First-principles data

[DFT-r2SCAN] ordered Li3Mg0.2Cd0.8 (space group P4/mmm): partial DOS of Cd 4d states at EF per eV and Cd atom = 0.004
[DFT-r2SCAN] Ca2CuAu7 (space group P-4m2): partial DOS of Ca 3d states at EF per eV and Ca atom = 0.38, partial DOS of Cu 3d states at EF per eV and Cu atom = 0.15, partial DOS of Au 5d states at EF per eV and Au atom = 0.094
[DFT-r2SCAN] Nb2O3F3 (space group R-3m): partial DOS of Nb 4d states at EF per eV and Nb atom = 1.13, partial DOS of O 2p states at EF per eV and O atom = 0.038, partial DOS of F 2p states at EF per eV and F atom = 0.028
[DFT-r2SCAN] Ca2Pt4Si3Sb (space group P-4m2): partial DOS of Ca 3d states at EF per eV and Ca atom = 0.30, partial DOS of Pt 5d states at EF per eV and Pt atom = 0.29, partial DOS of Si 3p states at EF per eV and Si atom = 0.42, partial DOS of Sb 5s states at EF per eV and Sb atom = 0.069, partial DOS of Sb 5p states at EF per eV and Sb atom = 0.24
[DFT-r2SCAN] NiCu2Zn9 (space group P-1): partial DOS of Ni 3d states at EF per eV and Ni atom = 0.38, partial DOS of Cu 3d states at EF per eV and Cu atom = 0.055, partial DOS of Zn 3d states at EF per eV and Zn atom = 0.006
[DFT-r2SCAN] Mg6GaO8 (space group Fm-3m): partial DOS of Ga 4s states at EF per eV and Ga atom = 0.00, partial DOS of Ga 4p states at EF per eV and Ga atom = 0.006, partial DOS of O 2p states at EF per eV and O atom = 0.49
[DFT-r2SCAN] Pt2AuAl (space group P4/mmm): partial DOS of Pt 5d states at EF per eV and Pt atom = 0.17, partial DOS of Au 5d states at EF per eV and Au atom = 0.043, partial DOS of Al 3p states at EF per eV and Al atom = 0.086
[DFT-r2SCAN] CaCoRuSi2 (space group I-4m2): partial DOS of Ca 3d states at EF per eV and Ca atom = 0.43, partial DOS of Co 3d states at EF per eV and Co atom = 0.74, partial DOS of Ru 4d states at EF per eV and Ru atom = 0.68, partial DOS of Si 3p states at EF per eV and Si atom = 0.27